Calculated properties

Q: What does r²SCAN+SOC give for B-site F in B2 Ta3 (P4/mbm) (1 of 12 replaced)?
A: The near-Fermi-level density of states (DOS, window half-width ≈ 0.4 eV) is 0.277 states/eV per atom.

Task: estimate the HSE06 hybrid DFT result for Sb-site Se in Al2 As1 Sb1 (C2/m) (1 of 18 replaced).
Answer: near-Fermi-level density of states (DOS, window half-width ≈ 0.4 eV) 0.289 states/eV per atom

Task: estimate the HSE06 hybrid DFT result for Rh1 Sc3 (Pnma).
Answer: near-Fermi-level density of states (DOS, window half-width ≈ 0.4 eV) 0.669 states/eV per atom

Q: What does DFT (PBEsol) give for a neutral Zr vacancy defect (14-fold site) in As2 Rh1 Zr6 (P31m) (periodic cell with 27 atoms)?
A: The near-Fermi-level density of states (DOS, window half-width ≈ 0.4 eV) is 0.809 states/eV per atom.

Q: What does HSE06 hybrid DFT give for Ag2 Ge4 La3 Rh2 (Immm)?
A: The near-Fermi-level density of states (DOS, window half-width ≈ 0.4 eV) is 0.441 states/eV per atom.

Task: estimate the DFT-LDA result for C-site B (site 3 of 3) in C3 Si4 Sn3 (P1) (1 of 9 replaced).
Answer: near-Fermi-level density of states (DOS, window half-width ≈ 0.4 eV) 0.135 states/eV per atom

Task: estimate the SG4 result for Al3 Ru8 Ti5 (P2/m).
Answer: near-Fermi-level density of states (DOS, window half-width ≈ 0.4 eV) 0.481 states/eV per atom

Q: What does SCAN give for 2H-NbSe2?
A: The near-Fermi-level density of states (DOS, window half-width ≈ 0.4 eV) is 0.710 states/eV per atom.